DFT-LDA run on Zn₂₄S₂₃ (space group Pm), (100)-oriented surface finished: surface energy = 0.64 J/m²
r2SCAN+rVV10 run on LaZrGe₂ (space group P2₁/m) finished: density = 6.97 g/cm³, energy above competing phases = 72 meV/atom, cohesive energy = 5.45 eV/atom, states at Fermi level = 0.42 per eV per atom
r2SCAN+rVV10 run on claudetite (As2O3) (space group P21/c) finished: formation energy = -1.29 eV per atom [measured: formation enthalpy = -313 kcal/mol for As4O6, or -1.36 eV/atom (monoclinic, 298 K)]
r2SCAN meta-GGA run on La₂Zr₂O₅SeS (space group Cmcm) finished: density = 5.34 g/cm³, energy above competing phases = 12 meV/atom, cohesive energy = 6.91 eV/atom